Computed values

F-terminated Si0.5Ge0.5(100)-(2×1) surface with one F per dimer atom, etch step (*Ge)2(*SiF)GeF + F(g) → (*Ge)2GeF2 + *SiF• (F• breaking the Ge-Si dimer bond, from the Ge side), 1.22 nm² cell / r²SCAN+rVV10 (remark: its electronic state is in doubt; one random arrangement of the alloy) / interatomic Ge-F distance in the activated complex (bond made by the reaction) 1.75 Å / Ge-Si separation at the saddle point (bond broken in the reaction) 2.73 Å / lower-bound estimate of the imaginary harmonic frequency at the transition state 91 cm⁻¹
H/Ge(100)-(2×1) with H-Ge-Ge-H dimers, etch step (*Ge)2(*GeH)GeF + HF(g) + H2O(g) → (*Ge)2GeF2 + *GeH2 + H2O(g) (HF breaking the Ge-Ge dimer bond, with H2O as the proton's relay), 1.28 nm² cell / r²SCAN+rVV10 / Ge-F distance at the transition state (a bond that the reaction forms) 1.92 Å / O-H distance at the transition state (a bond that the reaction forms) 1.13 Å / Ge-H distance at the transition state (a bond that the reaction forms) 2.42 Å / scissile F–H bond length in the transition structure 1.22 Å / scissile O–H bond length in the transition structure 0.99 Å / TS bond distance of the Ge–Ge bond cleaved in the reaction 3.29 Å